First-principles data

[PBEsol] Co2GeSi (P2_1), +3% biaxial strain in the (001) plane: lattice constant a = 4.609 Å, b-axis length = 4.610 Å, lattice constant c = 4.382 Å, density ρ = 7.797 g/cm3, mean NN distance = 2.314 Å, smallest first-neighbour distance of silicon = 2.281 Å
[LDA] AgZn2InSe4 (Pm), -1.2% biaxial strain in the (001) plane: lattice constant a = 6.683 Å, b-axis length = 3.998 Å, lattice constant c = 7.120 Å, density ρ = 5.843 g/cm3, mean NN distance = 2.436 Å, smallest first-neighbour distance of indium = 2.494 Å